DFT results

ordered Y2S0.5Se2.5 (C2/m) by HSE06 → calculated energy gap 1.0 eV
Hf3C2 (P4/mbm) by PBEsol → atomic volume 13 Å^3/atom
Mn4Si7 (P-4c2), uniaxial [001] strain of +1.6%, laterally clamped by HSE06 → average electron effective mass 1.37 m0
SnNi2Sr2Si3 (Cm), -0.75% [100] uniaxial strain by vdW-DF-C09 → calculated energy gap 0.0 eV
W2Mn3Co (R-3m) by r²SCAN → atomic volume 12 Å^3/atom
ordered Ga0.2Al0.8As (I-4m2) by PBEsol → calculated energy gap 1.3 eV
AlIn2P3 (C2/m), (001)-plane biaxial strain: +2.25% by PET-OMAD-S (machine-learned potential) → atomic volume 20 Å^3/atom
GeSi5 (C222), (001)-plane biaxial strain: -1.5% by HSE06 → unit-cell parameter a 5.386 Å, lattice parameter b 16.16 Å, c 5.529 Å, density 2.940 g cm⁻³, average nearest-neighbor distance ⟨dNN⟩ 2.346 Å, shortest Ge–X distance (X in the first shell) 2.376 Å
SnK2F6 (P-31m) by PBEsol → atomic volume 18 Å^3/atom
NbMo2Se2Te4 (P3m1) by r2SCAN+rVV10 → atomic volume 25 Å^3/atom
Pt4FeMn3 (P2/m) by PBEsol → calculated energy gap 0.0 eV
Ag2Zn5Al (Pbam) by r2SCAN-L (remark: doubtful: it includes the strain energy of another functional's geometry) → formation energy 0.0 eV atom⁻¹
TaTiVGe3 (Imm2), under an applied pressure of 15 GPa by MACE-MPA-0 (machine-learned potential) → atomic volume 15 Å^3/atom
BiCoY6Sb (P-6) by PBEsol → atomic volume 26 Å^3/atom
TiMg2O4 (Imma), ε_biax = -2.4% in the (010) plane, all other strains zero by r²SCAN → average electron effective mass 1.68 m0
Pt6GeSi2 (Fmmm) by r²SCAN → DOS near EF (about ±0.2 eV) 0.248 states/eV per atom